DFT results

Crystal & System & Theory & Remark & Result \\
\hline
non-crystalline Al$_{2}$O$_{3}$ with 7.2 surface OH groups per square nanometer & MoO2Cl2 adsorbed on a full inhibitor layer of pyrrole (bound by pyrrole + OH* → C4H4N* + H2O; 2.7 per nm²), less one molecule per cell,, supercell area of 1.11 nm² & r2SCAN+rVV10 & not checked against measurements; one patch of a glass that a learned potential made; the slab has a lower form & non-dissociative adsorption energy (negative if bound) -1.24 eV \\
NO adlayer on the Ni/Si-terminated NiSi(010) surface (b < a < c) & A = 1.16 nm² & optB88-vdW//rev-vdW-DF2 & not checked against measurements; the surface itself rearranges; at best metastable in rev-vdW-DF2; a forced packing, past saturation & mean energy of adsorption per adsorbed species at 14.7 nm⁻² (more negative = stronger binding, zero = unbound) -1.35 eV \\
gas-phase ligand exchange SiH3N(CH3)2 + AlH(CH3)2 → SiH4 + Al(N(CH3)2)(CH3)2 & - & transition-state theory with Eckart tunneling on r2SCAN-D4//ωB97X-D3(BJ) & not checked against measurements; overstated, as the saddle lies below the reactants & log10 k$_{HPL}$ at 100 °C (k in cm³/molecule/s) -9.5; log10 k$_{HPL}$ at 200 °C (k in cm³/molecule/s) -10.5; log10 k$_{HPL}$ at 300 °C (k in cm³/molecule/s) -11.4; log10 k$_{HPL}$ at 400 °C (k in cm³/molecule/s) -12.0 \\
Si$_{3}$H$_{8}$_ads + Cl_ads → SiH$_{3}$SiH$_{2}$SiH$_{2}$_ads + HCl_ads over PtSi(011) with Si termination (cell axes b < a < c) & - & harmonic transition-state theory on rev-vdW-DF2 & this method missed its lab check on barriers & log10 of the forward rate constant in s⁻¹ at 200 °C, per site at unit coverages -1.0; log10 of the forward rate constant in s⁻¹ at 300 °C, per site at unit coverages 1.2; log10 of the forward rate constant in s⁻¹ at 400 °C, per site at unit coverages 2.8; common logarithm of the rate constant of the back reaction in s⁻¹ per site, at 300 °C and unit coverages 5.6 \\
NHNH adsorbed on Ir(111) & - & rev-vdW-DF2 & this method missed its lab check & binding energy to the surface (negative if bound) -2.15 eV; E$_{form}$ using NH$_{3}$ gas and H$_{2}$ gas as references 1.09 eV \\
diamond (carbon) & Ni at a substitutional site ($\mathrm{Ni_{C}}$), defect conc. 1E20/cm3, q = -1, 3 unpaired e⁻, excl. free-carrier scattering & HSE06 (partly with r2SCAN force constants) + T-matrix and Boltzmann transport & the same calculation in r2SCAN missed its lab check on dopants that give free carriers; leaves out scattering by the defect's spin or reorientation; from a small supercell, whose images affect the defect strongly & loss of lattice thermal conductivity (LTC) at 300 K 74 %; defect contribution to the thermal resistivity at 300 K 1.1 m K/kW \\
amorphous ternary oxide containing gallium and zinc in a mole ratio of 1 to 2 & Zn atom (bonded to 4 O at 1.91 to 2.05 Å), quenched, defect-free, sample ID 2 & r2SCAN & such values missed their lab check; a learned potential made the glass & ⁶⁷Zn C_Q -23.0 MHz; quadrupole asymmetry parameter η 0.27 \\
InGaZnO$_{4}$ in the amorphous phase & O atom (bonded to 2 In, 1 Ga and 1 Zn; 3.67 Å from the defect) at an O vacancy (charge 0; the missing O was bonded to 1 In, 1 Ga and 1 Zn; nearest metals In at 1.8 Å, Zn at 1.9 Å, Ga at 2.3 Å, In at 2.9 Å and In at 3.5 Å) & r2SCAN & not checked against measurements; a learned potential made the glass; with the core hole its sign may differ & initial-state O 1s core-level binding energy shift relative to the O average in the defect-free film 0.69 eV; initial-state oxygen 1s core-electron binding energy minus that of the same atom without the defect 0.21 eV \\
amorphous In2O3 & O atom (neighbours In at 2.09 Å (which has 5 O), In at 2.12 Å (6 O), In at 2.17 Å (6 O), In at 2.30 Å (5 O); 2.61 Å from the defect) at interstitial H (charge -1; as H on metal; nearest metals In at 1.9 Å, In at 2.0 Å, In at 2.9 Å, In at 3.1 Å and In at 3.1 Å) & HSE06 ΔSCF on r2SCAN geometries & not checked against measurements; a learned potential made the glass; usually not the lowest form at this charge; without the cell's charged background, about 0.2 eV higher per unit of positive charge & O 1s XPS binding energy shift vs. the mean over O atoms in the defect-free film 0.09 eV \\
gaseous AuBr & - & PBE0-D3(BJ) & - & μ 3.37 D; energy of the highest-lying occupied molecular orbital -7.66 eV; calculated ΔE$_{HOMO}$-LUMO 3.94 eV; E$_{ZPE}$ 1.5 kJ mol⁻¹; S°_298 263 J/(mol K); wavenumber of the strongest IR-active mode in the harmonic approximation 256 1/cm \\
fragmentation of adsorbed Si$_{3}$H$_{8}$ into SiH$_{3}$SiH$_{2}$ and SiH$_{3}$ adspecies on Si-terminated TiSi$_{2}$(111), Strukturbericht C54 & - & optB88-vdW//rev-vdW-DF2 & not checked against measurements & reaction energy at infinite separation of the adsorbed species -0.32 eV \\
monoclinic (P21/c) HfO2 & clamped to the polar phase's (111) plane at +1% biaxial strain, in its own lowest orientation & LDA & not checked against measurements & energy relative to the polar orthorhombic Pca2_1 film 22.6 meV per formula unit \\
the sublimation AlCl3(s) → AlCl3(g) & layered structure, space group C2/m, 2 formula units per primitive cell & rev-vdW-DF2 & this method missed its lab check on differences between like compounds & zero-point contribution to ΔH$_{sub}$ -3.8 kJ mol⁻¹ \\
(Be, Ta) co-doped rutile TiO$_{2}$ with 1 Be and 2 Ta on Ti sites in 8 formula units & clamped single-domain crystal at 0 K, lowest-energy atomic arrangement found, optimized at zero stress, space group Cm, referred to ideal rutile axes a ≤ b & r2SCAN+rVV10 with PBEsol's Born charges and ε∞ & this method missed its lab check; the rutile cell is partly reconstructed; the field probably drives it into or near another form; the cell is polar, so this may be a frozen ferroelectric's response; undoped rutile TiO2 comes out much too soft & relative permittivity ε$_{r}$ in the b direction from the D–E chord between ±1 MV/cm 144; change in b-axis polarization from 0 to 1 MV/cm, for the stiffer sign of the field 7.52 μC cm⁻²; energy storage density at 1 MV/cm along b, in the stiffer direction 3.59 J/cm³; b-axis polarisation at 1 MV/cm relative to zero field (softer sense) 17.71 μC cm⁻²; W$_{st}$ (1 MV/cm, E ∥ b, softer sense) 11.61 J/cm³ \\
cleavage of the Si–Si bond in the Si cluster model SiH$_{2}$(OH)-SiF$_{3}$ by aqueous HF$_{2}$⁻ & microsolvated by 3 extra waters, 1 mol/L etchant, associative route & LC-ωPBE-D3(BJ)/SMD//B3LYP-D4 & this method missed its lab check; in ωB97M-V/SMD it lies below a neighboring minimum, so is no barrier from that side & fourth transition-state free energy with respect to infinitely separated reactants (hydrogen transfer, 25 °C) 4.1 kJ mol⁻¹ \\
gas-phase reaction Ti(CH3)Cl3 → TiCl3 + CH3 & - & optB88-vdW//PBE0-D3(BJ) & - & reaction enthalpy at 298 K 246.3 kJ mol⁻¹ \\